First-principles data

Crystal, Space group, System, Theory, Remark, Bulk modulus K [GPa]
Ta4Pt3, P6/mmm, -, MACE-MPA-0 (machine-learned potential), -, 258
sodium gallium chromium oxide NaGaCr2O8, C2/m, -, PET-MAD-S 1.6+D3(BJ) (machine-learned potential), -, 52
Al5N2P2Bi, I-4m2, -, PET-OMat-S (machine-learned potential), -, 85
Sb2SSe2, P-3m1, -, r²SCAN+rVV10, -, 36
magnesium copper indium sulfide Mg2CuInS4, I-42m, -, r2SCAN meta-GGA, -, 66
BeNa2GeP2, P3m1, -, DFT (PBEsol), -, 47
C7H6FN3O4S2, P1, -, rVV10, -, 15
Mn3Ir intermetallic, Pm-3m, -, SevenNet-0 (machine-learned potential), doubtful: the cell is unstable against strain in DFT, 371
lead lanthanum bismuth oxide Pb2LaBiO6, C2/m, on the lattice of Ba2LaBiO6, DFT (PBEsol), -, 71
Ga2Cu2Se2TeS, P1, -, PET-OMAD-S (machine-learned potential), -, 66
cesium beryllium antimonide CsBe4Sb3, P4/mmm, -, r2SCAN meta-GGA, -, 37
Al5Ag intermetallic, Pmma, -, PET-OMat-S (machine-learned potential), -, 75
CsK5P2, P3m1, -, r2SCAN meta-GGA, -, 15
BaMg2AsBi, Cm, Cm order with 61% unlike pairs, PET-OMat-S (machine-learned potential), -, 36
Gd2Ni8PbGe, Immm, -, PET-OMat-S (machine-learned potential), -, 125
Hg2Cd2STe3, P3m1, -, Stillinger-Weber (force field), -, 47